First-principles data

Calculations on a neutral vacant In site (site 2 of 7) in In₇NAs₆ in R3m (42-atom host supercell, chemical potentials taken from the elemental phases) with HSE (remark: doubtful: the cell isn't fully relaxed) yield a defect formation energy of 1.81 eV.

Calculations on a neutral Au-on-Ag antisite in Mg₂AuAg intermetallic in P4/mmm (32-atom host supercell, chemical potentials taken from the elemental phases) with GGA-PBEsol yield a defect formation energy of -0.71 eV.

Calculations on a neutral vacant Mg site in Mg₂NiIn₈ intermetallic in P4/mmm (33-atom host supercell, chemical potentials taken from the elemental phases) with HSE (remark: doubtful: it includes the strain energy of another functional's geometry) yield a defect formation energy of 0.27 eV.

Calculations on the neutral F interstitial in TiZr₂S₂Se₄ in P3m1 (36-atom host supercell, chemical potentials taken from the elemental phases) with r²SCAN+D3(BJ)-ATM yield a defect formation energy of -1.90 eV.

With r²SCAN+D3(BJ)-ATM, we obtain for a neutral Sb vacancy (site 2 of 4) in Ga8AsSb7 in Amm2 (32-atom cell, from the pure elements) (remark: doubtful: it includes the strain energy of another functional's geometry) a defect formation energy of 3.25 eV.

With GGA-PBEsol, we obtain for a neutral Ti-on-Mo antisite (next to 3 Co, 10 Mo and 1 Ti) in TiMo6Co in C2/m (24-atom cell, from the pure elements) a defect formation energy of -0.82 eV.

Calculations on the neutral N interstitial in hP16-WB₃ in P6₃/mmc (B-rich case, periodic cell with 48 atoms) with r²SCAN+SOC (remark: doubtful: it includes the strain energy of another functional's geometry) yield a defect formation energy of 4.48 eV.

Calculations on a neutral vacant S site (site 3 of 4) in magnesium cadmium sulfide (MgCd₅S₆) in R3 (24-atom host supercell, chemical potentials taken from the elemental phases) with SevenNet-l3i5 (machine-learned potential) yield a defect formation energy of 2.80 eV.